{"formula": "Ir7Sc4Si6", "sg": "No. 229", "xc": "r2SCAN", "magnetic moment [μB per atom]": 0.00}
{"formula": "ZnCuPt2Li2", "sg": "No. 187", "xc": "PBEsol", "density [g/cm³]": 11.27, "states at Fermi level [per eV per atom]": 0.224}
{"formula": "Zr2BCl2", "sg": "No. 164", "xc": "r2SCAN", "share of sunlight that a flat surface absorbs [%]": 62, "plasmonic quality −ε1/ε2 at 633 nm": 0.00, "reflectance at 633 nm [%]": 37, "transmittance of daylight through a film 10 nm thick [%]": 71}
{"formula": "Cu3Na3P2", "sg": "No. 166", "case": "temperature: 300, doping: 20", "xc": "a relaxation time of 10 fs in r2SCAN", "peak power factor with electrons at 300 K for 10 fs [μW/(cm K²)]": 16.8, "peak power factor with holes at 300 K for 10 fs [μW/(cm K²)]": 9.8}